Relaxed structures from a DFT study of the reaction H* + H* → H2(g) (recombinative desorption) at two bonded surface atoms (Ga-H and Sb-H) on otherwise clean GaSb(110)

They can include metastable forms and reference structures, such as a clean host or a free molecule. Learned potentials proposed many of the starting structures, and made any amorphous part.

A slab (Ga30H14Sb30), relaxed in r2SCAN+rVV10 with the first 24 atoms held:
74
Lattice="12.9505 0 0 0 12.2098 0 0 0 25" pbc="T T F"
H 2.158 3.586 6
H 6.475 3.586 6
H 10.792 3.586 6
H 2.158 9.691 6
H 6.475 9.691 6
H 10.792 9.691 6
H 0 0.906 6.123
H 4.317 0.906 6.123
H 8.634 0.906 6.123
H 0 7.011 6.123
H 4.317 7.011 6.123
H 8.634 7.011 6.123
Ga 0 0 7.404
Ga 4.317 0 7.404
Ga 8.634 0 7.404
Sb 2.158 4.579 7.404
Sb 6.475 4.579 7.404
Sb 10.792 4.579 7.404
Ga 0 6.105 7.404
Ga 4.317 6.105 7.404
Ga 8.634 6.105 7.404
Sb 2.158 10.684 7.404
Sb 6.475 10.684 7.404
Sb 10.792 10.684 7.404
Ga 2.158 2.96 9.498
Ga 6.473 2.974 9.518
Ga 10.792 2.969 9.518
Ga 2.166 9.079 9.521
Ga 6.473 9.076 9.517
Ga 10.788 9.078 9.518
Sb -0.001 1.44 9.58
Sb 4.319 1.441 9.579
Sb 8.631 1.45 9.571
Sb 4.318 7.547 9.583
Sb 0.001 7.559 9.57
Sb 8.633 7.551 9.577
Sb 2.165 4.489 11.661
Sb 6.475 4.478 11.704
Sb 10.787 4.479 11.708
Ga 4.329 6.019 11.723
Ga 8.628 6.014 11.711
Ga 12.945 6.006 11.69
Sb 2.163 10.571 11.722
Sb 6.483 10.58 11.706
Sb 10.779 10.59 11.702
Ga 0.001 12.104 11.711
Ga 4.322 12.107 11.71
Ga 8.628 12.132 11.705
Ga 2.176 2.942 13.81
Sb 12.941 7.599 13.813
Sb 4.355 1.457 13.857
Sb 8.614 1.476 13.854
Sb 12.946 1.455 13.858
Ga 10.786 2.998 13.927
Sb 4.335 7.498 13.89
Sb 8.617 7.551 13.87
Ga 2.214 9.078 13.943
Ga 6.445 9.093 13.92
Ga 10.763 9.112 13.919
Ga 6.478 3.062 13.962
Ga 12.766 5.65 15.521
Ga 0.012 11.648 15.522
Ga 4.323 11.656 15.533
Ga 8.629 11.671 15.518
Ga 8.592 5.558 15.576
Sb 2.22 4.623 15.869
Ga 4.532 6.061 16.104
Sb 10.747 4.24 16.314
Sb 6.454 4.264 16.32
Sb 2.166 10.364 16.289
Sb 6.482 10.364 16.276
Sb 10.79 10.379 16.272
H 2.004 3.531 17.162
H 4.325 6.968 17.351
